- a regular Si-Si bond near the interface of nitrided SiO2 on Si(001), 1.2 Å into the Si from interface 1, total charge 0, reaction: Si-Si + H2O → Si-OH + H-Si: DFT (r2SCAN) (remark: one path at one site in one model; not checked against measurements) ΔE_IS vs. neutral site + H2O(g) -0.38 eV, saddle-point energy relative to the neutral site and H2O at infinite separation 1.64 eV, energy change from the isolated neutral site and gaseous H2O to the final state 0.18 eV